{"formula": "Ta2NbN3 (010)", "sg": "No. 44", "case": "9.0 Å thick layer", "xc": "PW91", "remark": "doubtful: it includes the strain energy of another functional's geometry", "surface energy per unit area [J/m²]": 3.22}